When cubic perovskite SrSiO3 (uniaxially strained by -2.4% along [110]) is calculated with RS-DDH, the calculated minimum direct band gap is 6.218 eV.
We ran DFT (PBEsol) on Ag2Al2SSe3 [C2] and found that its reciprocal of the direction-averaged inverse hole effective mass is 0.419 m_e, its modulus of rigidity (Hill average) is 17.45 GPa, its E_VRH is 46.70 GPa, its Poisson's ratio (Voigt–Reuss–Hill average) is 0.338 and its polycrystalline longitudinal sound velocity is 3.836 km s⁻¹.